Calculated properties

Task: estimate the r²SCAN+rVV10 result for the reaction MoO2Br2 → MoO2Br* + Br* (opening one of the surface's Si-Si bonds) on Si(100)-(2×1):H with one H per dimer atom (surface cell area 1.18 nm²).
Answer: r(Mo–Si) for the bond formed, product structure 2.57 angstrom and r(Br–Si) for the bond formed, product structure 2.23 angstrom